We ran DFT (r2SCAN) on W_Si at a 90° Si-core Shockley partial on the (0001) basal plane of hexagonal SiC [P63mc] (4H polytype, Burgers vector 1/3⟨1-100⟩, line along ⟨11-20⟩, glide plane (0001), core structure: glide set, with the single-period reconstruction, one defect per 12.3 Å of line) and found that its distance between W and its closest neighboring atom at the core, charge 0 is 1.99 Å, its Löwdin charge on W at the dislocation core in charge state 0 is 0.86 e, its Hirshfeld μ(W), core site, charge state 0 is 1.06 Bohr magnetons, its distance r from the core center, most stable site, charge state 0 is 1.2 Å and its ΔV/V (Voronoi) of its most favorable site in the clean core (q = 0) is 10.5 %.